Computed values

Crystal & Symmetry & Case & Method & Remark & Result \\
\hline
β-Si3N4(0001) with 6.0 NH2 and 6.0 NH per nm² & - & band of the N-H stretch of hydrogen-bonded NH2 bonded to Hf and Si (the lower in wavenumber of 2 such; one mode per cell) at the reacting site before the step N-H* + N-Hf(NH2)3* → (N)2Hf(NH2)2* + NH3 (earlier: HfCl4 binds at N-H and loses Cl as HCl, then NH3 replaces the grafted group's Cl with NH2, releasing HCl (three times)), 1.5 nm² cell & rev-vdW-DF2 & - & mean length of the stretching bonds 1.041 Å \\
gas-phase reaction B(CH$_{3}$)$_{3}$ + HBr → BBr(CH$_{3}$)$_{2}$ + CH$_{4}$ & - & - & CCSD(T)//ωB97X-D3(BJ) & - & reaction enthalpy at 298 K -90.4 kJ/mol \\
β-Ga2O3 & C2/m & Ca on Ga's site next to Zr on Ga's site, charge 0, on the Ga site with 6 O at 1.94 to 2.07 Å & r²SCAN & such values missed their lab check, which had only other elements & initial-state Ga 2p binding-energy shift from the perfect crystal (one atom 4.1 Å from the defect's centre) -0.14 eV; initial-state Ga 2p binding-energy shift from the perfect crystal (one atom 4.2 Å from the defect's centre) 0.10 eV; initial-state Ga 2p binding-energy shift from the perfect crystal (one atom 4.6 Å from the defect's centre) -0.23 eV; initial-state Ga 2p binding-energy shift from the perfect crystal (one atom 4.7 Å from the defect's centre) 0.15 eV \\
monolayer PbGeSSe adopting the SnS structure, with Ge and Se located above Pb and S & - & second-lowest form kept from a search in a 2×2 cell, on the polar form's lattice, space group Cmm2 & r²SCAN+rVV10 & not checked against measurements; only roughly relaxed, and may have returned to the polar or another known form & energy relative to the polar form 19.00 meV per 4-atom cell; magnitude of the electrostatic potential step across it 1.29 V; thickness between its outer atomic planes 2.74 Å \\